Computed values

Crystal	Symmetry	Method	Remark	Result
Sr2SBr2	R-3m	rev-vdW-DF2	-	bulk modulus 20 GPa
CsRbCa2P2	P4mm	PET-OMat-S (machine-learned potential)	without LO-TO splitting	highest optical phonon frequency at Γ 234 1/cm